{"compound": "gallium(III) nitride", "system": "Fe-for-Ga substitution complexed with a N vacancy, charge +3, spin 5/2, about C3v symmetry, nucleus: Ga with 4 N at 1.93 to 1.97 Å, 3.29 Å from the atom with the most spin, mean of 6 alike", "method": "DFT-HSE06", "remark": "the isotropic part lacks core polarization", "A_iso(⁶⁹Ga) [MHz]": 9.31, "dipolar hyperfine coupling T(⁶⁹Ga) (A∥ = A_iso + 2T) [MHz]": 1.32}